DFT results

Calculations on Pt interstitial migration in rhombohedral lanthanum aluminate (neutral) with r2SCAN meta-GGA yield a ΔEm for 3D migration of 1.20 eV.

Calculations on C interstitial migration in hcp ruthenium with r2SCAN meta-GGA yield an E_mig along [0 0 1] of 1.45 eV and an upper bound on the 3D migration barrier of 1.41 eV.

Calculations on Co migration by the interstitial mechanism in MgO (Fm-3m) (rock-salt, charge 0, unpaired electrons: 1) with r2SCAN meta-GGA yield a ΔEm for 3D migration of 0.10 eV.

With HSE06 hybrid DFT, we obtain for Ta interstitial migration in α-quartz germanium dioxide (+2 charge state, unpaired electrons: 1) (remark: In r2SCAN a form with the displaced host atom further from the guest, or the host further rearranged, lies up to 0.3 eV below the lowest compact form) an E_mig along [0 0 1] of 0.88 eV.

Calculations on H interstitial migration in bulk 2H-tungsten diselenide (+1 charge state) with r2SCAN meta-GGA yield a migration barrier in the (0 0 1) plane of 1.03 eV and an upper bound on the 3D migration barrier of 1.36 eV.

With r2SCAN meta-GGA, we obtain for B interstitial migration in wurtzite aluminum nitride (-1 charge state, unpaired electrons: 2) (remark: If the spin changes on the way, to 0 unpaired electrons, the barrier in r2SCAN could be as low as 0.70 eV; In HSE06 the form with 0 unpaired electrons is 0.08 eV lower, and its own barrier is 0.64 eV) a migration barrier in the (0 0 1) plane of 1.88 eV and an upper bound on the 3D migration barrier of 2.54 eV.

Calculations on N interstitial migration in fluorite-type calcium fluoride (+1 charge state, unpaired electrons: 2) with RPA+ on r2SCAN's orbitals (remark: this method missed its lab check) yield a ΔEm for three-dimensional migration of 0.73 eV.

Calculations on F migration by the interstitial mechanism in C (diamond-cubic, charge +1) with RPA+ on r2SCAN's orbitals (remark: The program warned of excitonic_instability at the lowest form or on the highest hop, so an electronic state may not be the lowest; At the highest saddle the closed shell isn't the lowest electronic state; If the spin changes on the way, to 2 unpaired electrons, the barrier in HSE06 could be as low as 4.49 eV; r2SCAN's gap at that k-point is only 0.18 eV in one structure, and the RPA is unsure at small gaps; not checked against measurements) yield a ΔEm for three-dimensional migration of 4.34 eV.